Calculated properties

- methylated amorphous SiO2 (a model of SiOCH), with 2.8 Si-CH3 and 1.4 OH per nm², reaction O-[C4H12NSi]* + Ru(acac)3 → O-Ru(acac)2* + [C4H12NSi]acac (Ru(acac)3 = tris(acetylacetonato)ruthenium) at a full inhibitor layer of bis(dimethylamino)dimethylsilane (bound by SiMe2(NMe2)2 + H* → SiC4H12N* + C2H7N; 0.7 per nm²), 1.45 nm² cell, gas at 10 Pa: transition-state theory on rev-vdW-DF2//r2SCAN+rVV10 (remark: not checked against measurements; a higher saddle may lie on the way; crowded by its periodic images; one patch of a glass that a learned potential made; the slab may have a lower form; with estimated vibrations) log10 k_fwd (k_fwd in s⁻¹, adsorbed reactant) at 250 °C -25.3
- a-Si3N4 surface bearing 4.3 NH2 groups and 4.3 NH groups per nm², reaction MoOF4 → MoOF3* + F* at a full inhibitor layer of acetylacetone (enol) (bound by Hacac + NH2* → C5H7O2* + NH3; 3.4 per nm²), less one molecule per cell,, supercell area 1.16 nm², p_gas = 10 Pa: transition-state theory on HSE06-D3(BJ)//r2SCAN+rVV10 (remark: not checked against measurements; an unconfirmed saddle; its edge-sharing tetrahedra may be unusually reactive; one patch of a glass that a learned potential made; other bonds change too; the slab has a lower form; with estimated vibrations) log10 k_fwd (k_fwd in s⁻¹, adsorbed reactant) at 400 °C -4.9